Formula  Symmetry  System  Theory  Remark  Result
fcc Rh(111) / 7 atomic planes of Ta-terminated rock-salt TaN(111) / fcc Cu(111) junction  -  written from the bottom layer up, lattice-matched with 12:9:13 surface cells, strains up to 1.2%, close-packed rows misoriented by 30° at the lower interface and 14° at the upper  DFT (PBEsol)  the same calculation in r2SCAN missed its lab check; an idealized interface; a layer is distorted or partly rebuilt; a lower structure may exist  W_a(TaN on bottom Rh) 6.04 J m-2; work of adhesion between the TaN and the upper Cu 4.31 J m-2
molybdenite (molybdenum disulphide)  P63/mmc  Y on the Mo site  DD-RSH-CAM  the carriers may be the host's own; this method missed its lab check  charge-state transition level (-/0) referenced to the VBM 0.11 eV; charge-state transition level (-/0) under the CBM 1.36 eV; charge-state transition level (2-/-) referenced to the VBM 0.88 eV; charge-state transition level (2-/-) under the CBM 0.59 eV